Q: What does r2SCAN give for an In atom (neighbours O at 2.13, 2.15, 2.16, 2.16 and 2.22 Å; H at 2.01 Å; nearest metal In at 3.19 Å; 2.01 Å from the defect) at an O vacancy holding one H (charge -1; as H on metal; the missing O was bonded to 3 In; nearest metals In at 2.0 Å, In at 2.1 Å, In at 2.3 Å, In at 3.1 Å and In at 3.3 Å) in a-In–Ga–Zn–O with cation ratio In:Ga:Zn = 4:1:1 (remark: not checked against measurements; a learned potential made the glass; metals trap two of the electrons, and in HSE06 such forms are almost never as stable as charge +1; includes a lasting rearrangement of the glass; without the cell's charged background, about 0.2 eV higher per unit of positive charge; with the core hole its sign may differ)?
A: The initial-state In 1s binding-energy shift (relative to its element's mean in the defect-free film) is 0.08 eV and the initial-state In 1s binding-energy shift (relative to the same atom without the defect) is 0.13 eV.

Task: estimate the PBEsol on HSE06 geometries result for Ca on Al's site in alpha-Al2O3 (R-3c) (charge +2, spin 3/2, about C3 symmetry, nucleus: Al with 6 O at 1.80 to 2.04 Å, 2.0 Å from the atom with the most spin, mean of 3 alike) (remark: the ground state is unsure; the isotropic part lacks core polarization).
Answer: isotropic ²⁷Al hyperfine coupling a -4.37 MHz and axial ²⁷Al hyperfine coupling b (A∥ = a + 2b) -0.22 MHz

Q: What does harmonic transition-state theory on r2SCAN+rVV10//rev-vdW-DF2 give for the reaction Ru(acac)2(CO)2* → Ru(CH3C(O)CHC(CH2)O)(acac)(CO)2* + H* on Ru(0001) precovered with 5.0 O per nm² (1.59 nm² cell, acac: acetylacetonate) (remark: the same calculation in rev-vdW-DF2 missed its lab check on clean surfaces' barriers; may be too fast, as any rise to the separated fragments isn't counted)?
A: The log10 of the forward rate constant in s⁻¹ (200 °C) is 12.8, the log10 of the forward rate constant in s⁻¹ (300 °C) is 12.7 and the log10 of the forward rate constant in s⁻¹ (400 °C) is 12.7.

Q: What does r2SCAN with HSE06 band edges + a hydrogenic model with r2SCAN's band mass give for C at the As position in InAl₃As₄ (P4̄3m, cubic) (ordered alloy) (remark: this method missed its lab check)?
A: The transition level above valence band (0/-1) is 0.09 eV and the transition level below conduction band (0/-1) is 2.06 eV.

Q: What does rev-vdW-DF2//r2SCAN+rVV10 give for the etch step *RuF4 + *F → RuF5(g) (the Ru is an adatom, and takes F from the terrace) on RuAl(110) with 9.0 fluorine atoms per square nanometre on the terrace (1.00 nm² surface cell) (remark: not checked against measurements; includes a rearrangement of the surface; its electronic state is in doubt; other bonds change too; r2SCAN+rVV10's magnetism here may be an artefact)?
A: The activation barrier (from the start of the path) is 0.50 eV and the reverse barrier (from the adsorbed products) is 0.01 eV.

Q: What does r2SCAN+rVV10 on r2SCAN geometries give for an interstitial Mo atom in amorphous hydrogenated silicon carbonitride, a-SiCN:H, containing 21 at.% H (q = +4, midgap Fermi level, mean over the most stable site in each supercell) (remark: not checked against measurements; the glass is a bond-switching model; the guest binds to a flaw of the glass in some cells; the glass settled further in some cells)?
A: The solution energy (against bulk Mo) is 6.99 eV and the solution energy (against a free Mo atom) is 1.00 eV.

Q: What does PBEsol ΔSCF on r2SCAN+rVV10 geometries give for a surface Ge atom (bonded to 3 Ge, and to S of the adsorbate; 0.7 Å below the adsorbate-free surface's top heavy atom) beside intact adsorbed H2S on clean (100) surface of germanium with p(2×2) ordering of buckled dimers (θ = 0.78 nm⁻²) (remark: its lab check passed, but had no case like this; a 3p hole stands in for the 3d one)?
A: The core-level Ge 3d5/2 binding energy (from the vacuum level of the adsorbate-free surface, calibrated to one measured line) is 34.15 eV and the core-level Ge 3d5/2 binding-energy shift (relative to the substrate's own line) is 0.32 eV.

Task: estimate the optB88-vdW//rev-vdW-DF2 result for the reaction SiCl3OCH(CH2N(CH3)2)(CH3)* → SiCl2OCH(CH2N(CH3)2)(CH3)* + Cl* on Ni/Si-terminated NiSi(010) (axes b < a < c) (remark: the same calculation in rev-vdW-DF2 missed its lab check; the surface itself rearranges; it probably has a faster way to split; DFT didn't follow the whole path).
Answer: activation barrier from the adsorbed reactant 0.73 eV and energy of the transition state relative to the gas-phase reactant -0.73 eV

Task: estimate the B3LYP-D4/C-PCM result for the fourth transition state in the aqueous cleavage of the Si-N bond of SiF3-N(SiH3)2 (a cluster model of silicon nitride) by acid hydrolysis with H3O⁺ (6 further explicit waters, etchant at 1 mol/L, associative path; at this point: Si-N breaks).
Answer: Si-N distance (bond to the leaving group) 2.479 Å and magnitude of the imaginary frequency 39 cm-1

Q: What does PW6B95-D3(BJ)//ωB97X-D3(BJ) give for the exchange reaction Pt(CH₂CHCH₂)₂(g) + AlH₃(g) → PtH(CH₂CHCH₂)(g) + AlH₂(CH₂CHCH₂)(g) (remark: not checked against measurements)?
A: The reaction enthalpy at 298 K is 76.2 kJ/mol.

Task: estimate the r2SCAN+rVV10 result for a bilayer of PtSSe (Se-Pt-S from the bottom) on H-MoTe2 sliding from AbA BcA to AbA CaB stacking (stacking sequence read from the bottom up, capital letters denote anions, lattice-matched by strain) (remark: not checked against measurements).
Answer: lattice constant 3.571 Å, biaxial strain of the H-MoTe2 layer 0.99 %, biaxial strain of the PtSSe (Se-Pt-S from the bottom) layer -0.98 %, magnitude of the electrostatic potential step across a lone PtSSe layer on this lattice 0.736 V, change in the electrostatic potential step (vacuum above minus below) 134.8 mV and switchable 2D polarization (half the magnitude of the change in the vertical dipole per area) 0.597 pC/m

Q: What does r2SCAN on PBEsol geometries give for Cu_Nb at the 1/2⟨111⟩ edge dislocation in Nb (Im3̄m, cubic) (b = 1/2⟨111⟩, ξ ∥ ⟨112⟩, (110) glide plane, defect repeated periodically every 8.0 Å along the line) (remark: this method missed its lab check in other metals)?
A: The binding energy to the dislocation (positive if they attract) is 0.59 eV.

Q: What does r2SCAN+rVV10 give for polar orthorhombic (Pca21) HfO2 with Ba on 6.25% of the cation sites and compensating vacancies on 3.12% of the O sites ((111) film at -2% biaxial strain, one quasi-random Hf30Ba2O62 cell, single domain, axis 1 the long one and 3 along the polarization as counted from fluorite) (remark: not checked against measurements)?
A: The piezoelectric constant d33,f of a clamped film (along its normal) is -7.56 pm/V.

Q: What does HSE06 give for Ni at the Ge position in cristobalite-like GeSe₂ (I4̄2d, tetragonal) (remark: a charge may not be stable; a further charge may be stable; this method missed its lab check)?
A: The highest stable charge is 1 e.

Task: estimate the RPBE//rev-vdW-DF2 result for the Al(CH₃)₃* → Al(CH₃)₂* + CH₃* step on a mixed Al/Rh-terminated RhAl(110) slab carrying 11.9 co-adsorbed F per nm² (surface cell area 1.01 nm²) (remark: the surface itself rearranges; the layer rearranges into a lower form than its reference; an adsorbed state may be short-lived; it may split as it lands; the layer has a lower arrangement that the search missed; the saddle has no imaginary mode on a rigid slab; counts from the reactant's rearranged layer; may include a further rebuilding of the surface).
Answer: activation barrier from the adsorbed reactant 0.00 eV

Q: What does PBEsol give for the band of the bend of OH bonded to Si (mixed with the Si-O stretch of OH bonded to Si; motion of the slab's own bonds; the higher in wavenumber of 2 such; 4 modes per cell) at the reacting site before the step O-SiMe3* + BCl3 → O-BCl2* + SiMe3Cl (earlier: SiMe3(NMe2) binds at O-H and loses NMe2 as HNMe2) on hydroxylated α-cristobalite SiO₂(101) (single silanols, 4.9 OH/nm²) (cell area 1.6 nm²) (remark: such values missed their lab check in r2SCAN+rVV10)?
A: The harmonic wavenumber (intensity-weighted mean) is 989 cm-1.

Task: estimate the HSE06 ΔSCF on r2SCAN+rVV10 geometries result for an S atom (in SH; bonded to H, and to Hf of the surface; accepting 2 H bonds from O) of reacted H2S (split into SH (on Hf) and H (on O)) on hydroxylated m-HfO₂(1̄11) surface with terminal OH, bridging OH and H₂O coverages of 2.3, 2.3 and 2.3 nm⁻² (θ = 0.76 nm⁻²) (remark: not checked against measurements; other products may be lower).
Answer: core-level S 2p3/2 binding-energy shift (relative to S bonded to 2 H in gaseous H2S) -3.86 eV

Q: What does RPBE on rescaled r2SCAN geometries give for a free-standing wire, 0.78 nm across and running along [001], of TiSi₂ (Cmcm, orthorhombic) (12-atom Ti₄Si₈ repeat unit) (remark: not checked against measurements)?
A: The excess energy over the bulk crystal (0 K) is 0.833 eV/atom and the excess energy per nominal surface area (0 K) is 1.80 J/m².

Q: What does ωB97M-V//ωB97X-D3(BJ) give for the exchange reaction AlH(CH₃)₂(g) + SnCl₄(g) → AlH(CH₃)Cl(g) + Sn(CH₃)Cl₃(g) (remark: not checked against measurements)?
A: The activation enthalpy at 298 K (from separated reactants, singlet path) is -5.3 kJ/mol.

Task: estimate the r2SCAN+rVV10 result for initially bare HfN(100), after adsorbing 19.6 F per nm² (0.81 nm² cell) (remark: a rebuilt layer, which a real surface needn't reach; from a provisional projection; the slab may be too thin).
Answer: mean F-Hf ICOHP (added F bonded to 2 Hf, with at least one of those over 0.6 Å above it) -4.28 eV and mean F-Hf bond order ICOBI (added F bonded to 2 Hf, with at least one of those over 0.6 Å above it) 0.41

Q: What does rev-vdW-DF2 give for solid C20H44Cl2N4Si2 (SMILES CC(C)(C)N1CCN(C(C)(C)C)[Si]1(Cl)[Si]1(Cl)N(C(C)(C)C)CCN1C(C)(C)C) (molecular crystal, SG P21/c, 4 f.u./primitive cell)?
A: The density is 1.220 g/cm³ and the lattice constant along the unique axis is 16.704 Å.

Task: estimate the LAK on r2SCAN geometries result for an O atom (bonded to 2 Ga and 2 Zn at 1.95 to 2.03 Å) in a-In–Ga–Zn–O with cation ratio In:Ga:Zn = 1:2:1 (quenched sample no. 8, free of defects) (remark: such values missed their lab check; a learned potential made the glass).
Answer: quadrupole coupling C_Q of ¹⁷O -2.22 MHz

Q: What does harmonic transition-state theory on optB88-vdW//rev-vdW-DF2 give for the dissociation of Co(CO)₃(NO)* into Co(CO)₂(NO)* and CO* on the Si-terminated CoSi₂(111) slab precovered by CH₃ at 5.4 per nm² (surface cell area 1.12 nm²) (remark: the same calculation in rev-vdW-DF2 missed its lab check on clean surfaces' barriers; the surface itself rearranges; may be too fast, as any rise to the separated fragments isn't counted)?
A: The log10 of the forward rate constant in s⁻¹ (200 °C) is 5.6, the log10 of the forward rate constant in s⁻¹ (300 °C) is 6.7 and the log10 of the forward rate constant in s⁻¹ (400 °C) is 7.5.

Task: estimate the LDA result for lanthanum-doped Hf₀.₅Zr₀.₅O₂, antipolar orthorhombic phase (Pbca), 12.5% of cation sites doped, 3.12% of oxygen sites vacant as compensation (epitaxially strained to the (111) plane of the polar phase at 0% biaxial strain, in its own lowest-energy orientation, single Hf₁₄Zr₁₄La₄O₆₂ SQS) (remark: not checked against measurements).
Answer: shortest edge of the pseudocubic cell 5.039 Å, middle edge of the pseudocubic cell 5.116 Å and longest edge of the pseudocubic cell 5.228 Å